At the PBEsol level, a half-Heusler ScAuSn(110) slab (F-43m, #216) (9.1 Å thick film) shows a surface energy σ of 1.45 J/m2. At the PBEsol level, the (110) surface of TiWGe2Si2 (F222) (8.2 Å film) shows a surface energy σ of 2.12 J/m2. According to PBEsol, a (100) slab of Pt-Cu compound PtCu3 (P2/m, #10) (12.6 Å thick film) (remark: doubtful: it includes the strain energy of another functional's geometry) has a surface energy σ of 2.49 J/m2. At the PBEsol level, a (100) slab of titanium molybdenum carbide TiMoC (I-4m2, #119) (8.5 Å thick film) shows a surface energy σ of 2.40 J/m2.